r2SCAN meta-GGA run on Pd14Co2S7 (P-43m) finished: energy of formation = -0.30 eV per atom
r2SCAN+rVV10 run on Cd2Sn7 (P-43m) finished: density = 5.99 g/cm³, energy above competing phases = 117 meV/atom, cohesive energy = 2.87 eV/atom, states at Fermi level = 0.23 per eV per atom
r2SCAN meta-GGA run on Nb3Zn (Pm-3n), (111) surface finished: work function = 3.83 eV
r2SCAN+rVV10 run on Ru2SiO7 (P21) finished: density = 4.75 g/cm³, energy above competing phases = 69 meV/atom, cohesive energy = 5.41 eV/atom
r2SCAN+U run on PrEuTiO4 (Pna21) finished: energy of formation = -3.36 eV per atom
r2SCAN meta-GGA run on Cs2Se2O7 (P1), gap: HSE06, wavelength: 589, thickness: 500 finished: computed Kane energy of the transition across the least direct gap = 0.00 eV
DFT (PBEsol) run on zirconium nitride (ZrN) (P6_3/mmc), (10-10)-oriented surface finished: work function = 4.05 eV [experiment: ZrN (Fm-3m): work function 3.9 eV]
HSE06 hybrid DFT run on BiZnCs (Cmcm) finished: computed least direct gap = 1.31 eV, computed band gap with spin-orbit coupling = 1.12 eV
r2SCAN meta-GGA run on AcAs (Fm-3m) finished: electronic permittivity by r2SCAN = 13.86
r2SCAN+rVV10 run on TiGeNbTe4 (P-1) finished: volume = 26.5 Å³ per atom
r2SCAN+rVV10 run on Sn2PO4F (P-1) finished: energy of formation = -2.09 eV per atom
r2SCAN+rVV10 run on Sr4GeTe2 (I-42d) finished: volume = 33.9 Å³ per atom